Computed values

Compound; Space group; Functional; Calculated band gap [eV]
BaAu2O4; I4_1/a, #88; HISS+SOC; 3.97